Simulation summary

Compound; Symmetry; System; Method; Remark; Result
oxygen vacancy near the a-ZrO2/a-Al2O3 interface; -; distance to interface 2 = 3.1 Å, in a-ZrO2, Zr coordination number 2; DFT (r2SCAN); "one site in one model; not converged with the cell's size; a lower structure may be missing; the same calculation in HSE06 missed its lab check"; U_eff (q = +1) 0.54 eV
InGaZnO4 quenched into the amorphous state at 270 K ps⁻¹; -; "O atom (bonded to 1 Ga and 2 Zn; to 1 In, 1 Ga and 2 Zn without the defect; 2.52 Å from the defect) at an O vacancy (charge +2; the missing O was bonded to 1 Ga and 2 Zn; nearest metals Zn at 2.2 Å, Zn at 2.4 Å, Ga at 2.5 Å, Ga at 2.7 Å and Ga at 2.7 Å)"; DFT (r2SCAN); "such values missed their lab check; a learned potential made the glass; includes a lasting rearrangement of the glass; the sign means little, as η is near 1"; "C_Q(¹⁷O) -4.29 MHz; electric field gradient asymmetry parameter 0.97"
pair of neutral S and As atoms in vacuum; -; CM-frame energies, classical scattering off the repulsive wall of the lowest electronic state found; scalar-relativistic ωB97M-V; not checked against measurements; "diffusion cross-section Q⁽¹⁾ at E = 100 eV 3.54 Å²; diffusion cross-section Q⁽¹⁾ at E = 300 eV 2.04 Å²; diffusion cross-section Q⁽¹⁾ at E = 1000 eV 1.03 Å²; diffusion cross-section Q⁽¹⁾ at E = 3000 eV 0.488 Å²"
CH3CH2CH adsorbed on Ni(111); -; -; rev-vdW-DF2; this method missed its lab check; formation energy w.r.t. CH4(g) + H2(g) 1.86 eV
near-interfacial H_i defect in an a-Al2O3/a-InGaZnO4 stack; -; 0.5 Å from interface 1 in a-InGaZnO4, bonded to 1 O for q = +1 and to 1 Ga + 1 Zn for q = -1, E_F at the VBM of a-InGaZnO4, relative to H2 molecules; hybrid DFT (HSE06); "one site in one model; not checked against measurements"; "E_f (q = +1) -3.71 eV; E_f (q = 0) 2.40 eV; E_f (q = -1) 4.25 eV"
solid In(C7H9O2)3 (C7H9O2 has SMILES CC(=O)C1=C([O-])CCC1); -; molecular crystal, space group P21/c, Z = 4 in the primitive cell, hypothetical structure based on the Al analogue; PBE0-D4//rev-vdW-DF2; the same calculation in rev-vdW-DF2 missed its lab check on differences between like compounds; "electronic energy change on sublimation (no vibrational terms) 168.2 kJ/mol; estimated sublimation enthalpy ΔH_sub at 298 K (static ΔE_sub − 2RT) 163.2 kJ/mol; DFT-D4 dispersion term in the electronic sublimation energy 174.6 kJ/mol"
niobium disilicide; P6222, #180; off-center Si on the Nb site; DFT (r2SCAN); -; "defect relaxation volume (243-site supercell) 0.9 Å³; shortest defect–Si distance 2.37 Å; off-center displacement of the Si defect atom 0.76 Å; Q_Bader(Si), defect atom -0.14 e"
bcc Mo(110)/fcc Cu(111) interface with 28.4 O atoms/nm²; -; stacking from bottom to top, 11:14 coincidence cell, strain ≤ 1.7%, close-packed rows rotated by 4° from one crystal to the next; RPBE; "the same calculation in r2SCAN missed its lab check; an idealized interface; the parted faces rebuild; a small or negative work is unsure"; lowest work of separation over all cuts -0.15 J/m^2
the reaction CHNH* → CNH* + H* on Al-terminated γ-TiAl(110); -; -; RPBE//rev-vdW-DF2; not checked against measurements; Δ_rE for separately adsorbed species -0.32 eV
diamond cubic elemental silicon; Fd-3m, #227; S-Te pair (SSi–TeSi), charge +2, atom: S with 3 Si at 2.28 to 2.29 Å, part of the defect; r2SCAN ΔSCF; "such values missed their lab check, which had only other elements; one k-point can split like atoms by about 0.3 eV"; S 2p BE shift due to initial-state effects, relative to the S-on-Si defect at q = 0 0.06 eV
beta-Si3N4; P63/m; P on N's site, on the N site with 3 Si neighbours at a mean 1.74 Å, net spin 0 μB at charge 0 and 1 μB at charge -1; DFT (r2SCAN); "one charge is never the lowest (negative U); such barriers missed their lab check, and real ones can be far lower"; E_b,p (classical, CC diagram, q = -1 before capture) 1.59 eV
pair of neutral La and Hf atoms in vacuum; -; lowest state identified, spin-unrestricted SCF; scalar-relativistic r2SCAN; -; "excess of α over β electrons at an interatomic distance of 1.1 Å 1; excess of α over β electrons at an interatomic distance of 1.2 Å 3; excess of α over β electrons at an interatomic distance of 1.3 Å 3; excess of α over β electrons at an interatomic distance of 1.4 Å 3; excess of α over β electrons at an interatomic distance of 1.5 Å 3; excess of α over β electrons at an interatomic distance of 1.6 Å 3"
O vacancy in an W(110)/amorphous Al2O3/W(110) stack with 6.2 more O per nm²; -; 1.3 Å from the outermost atomic plane of the electrode at interface 1, coordinated by 1 Al and 3 W, 8.8×10¹³ cm⁻²; DFT (r2SCAN); one site in one model; "defect-to-electrode electron transfer (Bader charge analysis) 1.19; shortest distance between W atoms across the vacancy 2.59 Å"
chlorinated monoclinic HfO2(-111), with 2.3 terminal Cl and 6.9 bridging Cl per nm²; -; "surface Cl atom (bonded to Hf; level with the surface's top heavy atom; one of 3 alike)"; r2SCAN on r2SCAN+rVV10 geometries; -; "Bader charge on Cl in the ground state -0.66 e; QTAIM charge of Cl in the presence of the core hole, including the hole's charge 0.06 e"
first transition state in the aqueous oxidation of the Si-H bond of Si(GeH3)(OH)2-H (a cluster model of SiGe) by H2O2; -; "3 further explicit waters, etchant at 1 mol/L, multistep oxidation; at this point: Si-O forms and H transfer"; B3LYP-D4/C-PCM; -; "internuclear distance of the scissile Si–H bond to the leaving group 1.522 Å; magnitude of the imaginary vibrational frequency 518 1/cm; forming Si–O bond distance 1.970 Å; ∠(incoming group···central atom–leaving group) 177 °"
SiH3/t-WSi2(112), Si-terminated surface; -; in-plane cell area 1.24 nm²; rev-vdW-DF2; "not checked against measurements; at best metastable in rev-vdW-DF2"; ΔE_f per adsorbate at 0.8 nm^-2 vs. SiH4(g) and H2(g), mean -0.83 eV